First-principles data

According to PET-MAD-S 1.6 (machine-learned potential), Sn<sub>2</sub>Cu<sub>2</sub>Mg<sub>2</sub>Sr [No. 166] has a formation energy of -0.35 eV per atom.
According to PET-OMat-S (machine-learned potential), PtSSe [R-3m] (remark: doubtful: it includes the strain energy of another functional's geometry) has a formation energy of -0.35 eV per atom.
According to DFT-PBEsol, PbRb<sub>2</sub>O<sub>3</sub> [No. 62] has a formation energy of -1.25 eV per atom.
At the revTPSS level, BiBaLi [No. 194] (remark: doubtful: it includes the strain energy of another functional's geometry) shows a formation energy of -0.89 eV per atom.
According to DFT-r2SCAN, B<sub>12</sub>SbP [No. 160] (remark: doubtful: it includes the strain energy of another functional's geometry) has a formation energy of -0.14 eV per atom.
According to rVV10, ordered TiBr<sub>2</sub>I<sub>0.5</sub>Cl<sub>0.5</sub> [No. 6] has a formation energy of -1.51 eV per atom.
At the SG4 level, Zn<sub>9</sub>Sc<sub>2</sub>Ca [No. 12] (remark: doubtful: it includes the strain energy of another functional's geometry) shows a formation energy of -0.30 eV per atom.
According to DFT-HSE06, ordered Mo<sub>2.5</sub>W<sub>0.5</sub>Si [No. 115] has a formation energy of -0.29 eV per atom.
According to SCAN, zirconium orthogermanate (ZrGeO<sub>4</sub>) [No. 125] (remark: doubtful: it includes the strain energy of another functional's geometry) has a formation energy of -2.82 eV per atom.
At the DFT-PBEsol level, Ag<sub>3</sub>Au<sub>3</sub>Mg<sub>2</sub> [No. 71] shows a formation energy of -0.27 eV per atom.
At the MACE-MPA-0 (machine-learned potential) level, PtPd<sub>3</sub>Se<sub>8</sub> [No. 148] shows a formation energy of -0.27 eV per atom.
At the optB88-vdW level, a sheet of CaTlSCl [R3m] (1 layer) shows a formation energy of -1.79 eV per atom.
At the PET-OMAD-S+D3(BJ) (machine-learned potential) level, ZrS2Br2 [P-1] shows a formation energy of -1.44 eV per atom.
At the N12 level, SnIr<sub>2</sub>U<sub>2</sub> [No. 127] (remark: doubtful: it includes the strain energy of another functional's geometry) shows a formation energy of -0.59 eV per atom.
According to DFT-r2SCAN, K<sub>3</sub>NaAg<sub>2</sub>SbBi [No. 6] has a formation energy of -0.44 eV per atom.
At the rMS-RPBEl level, TaV2W2Si10 [I4/mmm] (remark: doubtful: it includes the strain energy of another functional's geometry) shows a formation energy of -0.37 eV per atom.
At the r2SCAN+SOC level, NbZnGa [P4/nmm] shows a formation energy of -0.26 eV per atom.
According to r2SCAN+rVV10, a free-standing 2D crystal of MnPbBr<sub>4</sub> [No. 10] (1 layer) has a formation energy of -1.26 eV per atom.
According to WC, La<sub>8</sub>Sb<sub>3</sub>As<sub>2</sub>S<sub>3</sub> [No. 12] has a formation energy of -1.71 eV per atom.
At the DFT-r2SCAN level, Al<sub>6</sub>Pt<sub>2</sub>Ti<sub>3</sub>Ta [No. 156] shows a formation energy of -0.74 eV per atom.
According to DFT-PBEsol, ScInS2 [R-3m] has a formation energy of -1.34 eV per atom.
At the rSCAN level, In<sub>4</sub>AgCuSb<sub>2</sub>Se<sub>4</sub> [No. 21] (remark: doubtful: it includes the strain energy of another functional's geometry) shows a formation energy of -0.40 eV per atom.
According to WC, CoSc<sub>2</sub>Mg [No. 123] (remark: doubtful: it includes the strain energy of another functional's geometry) has a formation energy of -0.23 eV per atom.
At the SevenNet-l3i5 (machine-learned potential) level, BaAgSn [P4/nmm] shows a formation energy of -0.51 eV per atom.